Simulation summary

* YbPtIn2 [Cmcm]: r²SCAN colour parameter L* 76, a* coordinate in CIELAB color space 2, color parameter b* -2, C* value in CIELAB color space 3
* CoHfScSi2 [C2/m]: r²SCAN absolute local spin moment on Co including SOC 0.63 μB, net spin magnetic moment including spin–orbit interaction 0.52 μB per formula unit
* Zr4EuS8 [R-3m]: r²SCAN E_form -1.95 eV per atom
* Nb3SBr6Cl [P3m1]: r²SCAN+rVV10 shifted to the HSE06 gap calculated blueshift of the absorption onset from the bandgap 0.00 eV, lowest photon energy with direct absorption coefficient α_dir ≥ 10 μm⁻¹ 1.84 eV, direct contribution to the absorption coefficient at 589 nm 5.2 per μm, photovoltaic efficiency limit of a 0.5 μm film from direct optical transitions 30.1 %
* FeCs2F5 [P4/mmm]: r²SCAN+U number of 5p electrons per cesium atom in filled states 6.0, centre of gravity of the occupied Cs 5p states with respect to the top of the valence band -5.38 eV, number of 3d electrons per iron atom in filled states 5.5, centre of gravity of the occupied Fe 3d states with respect to the top of the valence band -5.23 eV, number of 2p electrons per fluorine atom in filled states 5.7, centre of gravity of the occupied F 2p states with respect to the top of the valence band -2.11 eV
* Pd4Cu7Au [P-3m1]: r²SCAN ρλ figure of merit along the worst transport axis 10.0 ×10⁻¹⁶ Ω m²
* Fe2HoSi2 [I4/mmm]: r²SCAN 5d-projected local density of states at the Fermi level per eV per holmium atom 0.33, 3d-projected local density of states at the Fermi level per eV per iron atom 0.32, 3p-projected local density of states at the Fermi level per eV per silicon atom 0.14
* Bi2MnBr8 [C2/m]: r²SCAN+U+rVV10 net spin moment 0.45 μB per atom
* Ag2Cr3NbS8 [C2]: r²SCAN shifted to the HSE06 gap long-wavelength refractive index 3.58, high-frequency relative permittivity 12.8, index of refraction n for 589 nm light 3.40, static electronic birefringence 0.322, Δn at 589 nm 0.136, lowest photon energy with direct absorption coefficient α_dir ≥ 1 μm⁻¹ 0.67 eV
* BiRh3Mg2 [P-3m1]: r²SCAN colour parameter L* 79, a* coordinate in CIELAB color space -3, color parameter b* 6, C* value in CIELAB color space 6
* CrCaRbO4 [P21/m]: r²SCAN+U E_above_hull 82 meV per atom, calculated density 3.36 g/cc
* SrSbAs [Cmm2]: r²SCAN+rVV10 size of the As NMR quadrupolar coupling C_Q 188 MHz, max. NQR freq. (As) 99.5 MHz